Calculated properties

| compound | symmetry | case | method | remark | ΔEf [eV] |
|---|---|---|---|---|---|
| WTiSn2S8 | C2/m | neutral H interstitial, 24-atom cell, from the pure elements | HSE06 | doubtful: it includes the strain energy of another functional's geometry | 2.66 |
| skutterudite PrFe4As12 | - | neutral arsenic monovacancy, 34-atom cell, from the pure elements | MACE-MPA-0+D3(BJ) (machine-learned potential) | - | 2.98 |
| Mg4In3Ga2 | #12 | neutral antisite magnesium on the indium sublattice (next to 4 In and 8 Mg), 36-atom cell, from the pure elements | r²SCAN | - | 0.20 |
| rorisite (CaFCl) | - | neutral chlorine monovacancy, under +1.2% of biaxial strain in the (001) plane, 24-atom cell, from the pure elements | r2SCAN+rVV10 | - | 5.08 |